Calculated properties

formula  space group  system  functional  remark  substitution energy [eV]
FeRb<sub>3</sub>O<sub>3</sub>  C2/m, #12  Fe-site Co (Co<sub>Fe</sub>), on 1 of 6 sublattice sites  hybrid DFT (HSE06)  -  0.95
MoSi2-type PdTi<sub>2</sub>  -  Ti-site Lu (Lu<sub>Ti</sub>), on 1 of 18 sublattice sites  r²SCAN+SOC  doubtful: it includes the strain energy of another functional's geometry  0.53
Al<sub>5</sub>InN<sub>3</sub>As<sub>3</sub>  Cm, #8  As-site Se (Se<sub>As</sub>) (site 2 of 3), on 1 of 9 sublattice sites  PET-OMat-S (machine-learned potential)  -  -0.70
LaYPt2  Amm2  Zr substituting for La, 1 in 6  hybrid DFT (HSE06)  -  0.42
CoRh<sub>7</sub>  Fm-3m, #225  Co-site Fe (Fe<sub>Co</sub>), on 1 of 4 sublattice sites  DFT-PBEsol  not the ground state  -0.33
D0c AlPt<sub>3</sub>  -  Al-site Sb (Sb<sub>Al</sub>), on 1 of 8 sublattice sites  MACE-MPA-0 (machine-learned potential)  -  1.94
ZnAg<sub>2</sub>Sr<sub>5</sub>  Fmmm, #69  Sr-site K (K<sub>Sr</sub>) (9-fold site), on 1 of 20 sublattice sites  DFT-PBEsol  -  0.69
Au<sub>4</sub>AgBa<sub>2</sub>Sb<sub>3</sub>  C222, #21  Au-site Pt (Pt<sub>Au</sub>) (site 3 of 3), on 1 of 12 sublattice sites  PET-OMAD-S (machine-learned potential)  -  -0.38
ordered HfS<sub>0.5</sub>Se<sub>1.5</sub>  P2/m, #10  S-site As (As<sub>S</sub>), on 1 of 4 sublattice sites  r²SCAN+D3(BJ)-ATM  -  2.84
In<sub>3</sub>Au<sub>2</sub>Pd<sub>3</sub>  P6<sub>3</sub>/mcm, #193  Au-site Ag (Ag<sub>Au</sub>), on 1 of 8 sublattice sites  GAM  -  0.01
GaAl3As3Sb  Amm2  Be substituting for Al (next to 2 As and 2 Sb), 1 in 12  hybrid DFT (HSE06)  doubtful: it includes the strain energy of another functional's geometry  1.12
Sn2As2Te5  P-3m1  S substituting for Te (next to 3 As), 1 in 20  r²SCAN+rVV10  -  -0.11
Au<sub>3</sub>PdZr<sub>2</sub>  P4mm, #99  Pd-site Ni (Ni<sub>Pd</sub>), on 1 of 4 sublattice sites  PET-OMat-S (machine-learned potential)  -  0.78
scheelite-type scandium orthovanadate  -  Na at the Sc position, 1 out of 4  OFR2  doubtful: it includes the strain energy of another functional's geometry  8.83
RuCaO<sub>4</sub>  I4<sub>1</sub>/amd, #141  Ru-site Os (Os<sub>Ru</sub>), on 1 of 8 sublattice sites  DFT (LDA)  doubtful: it includes the strain energy of another functional's geometry  -0.34
SrPtAl6  P4/mmm  Ag substituting for Pt, 1 in 4  DFT (LDA)  doubtful: it includes the strain energy of another functional's geometry  2.43
La5Sn3O  Fmmm  S substituting for O, 1 in 4  DFT-PBEsol  -  2.97
ScZrRuIr  F-43m  Nb substituting for Sc, 1 in 8  DFT-PBEsol  -  1.55
Pb<sub>7</sub>S<sub>3</sub>SeTe<sub>3</sub>  Cm, #8  Pb-site Li (Li<sub>Pb</sub>) (site 4 of 7), on 1 of 21 sublattice sites  N12  doubtful: it includes the strain energy of another functional's geometry  -0.30
In<sub>8</sub>N<sub>3</sub>As<sub>5</sub>  I-4m2, #119  As-site Se (Se<sub>As</sub>) (site 1 of 2), on 1 of 10 sublattice sites  optB88-vdW  doubtful: it includes the strain energy of another functional's geometry  -0.99
Al (aluminum)  P31m, #157  substitutional In (In<sub>Al</sub>) (site 1 of 4), on 1 of 54 sublattice sites  DFT (r2SCAN)  -  0.88
NiRuCaSi<sub>2</sub>  I-4m2, #119  Ca-site Zr (Zr<sub>Ca</sub>), on 1 of 5 sublattice sites  PET-MAD-S 1.6 (machine-learned potential)  -  -0.12
Au<sub>6</sub>CaSi<sub>2</sub>  P4/mmm, #123  Au-site Pt (Pt<sub>Au</sub>) (14-fold site), on 1 of 24 sublattice sites  DFT-PBEsol  -  -0.16
Ir<sub>4</sub>Si<sub>5</sub>  P2<sub>1</sub>/m, #11  Ir-site Cd (Cd<sub>Ir</sub>) (next to 3 Ir and 7 Si), on 1 of 16 sublattice sites  DFT (r2SCAN)  -  3.89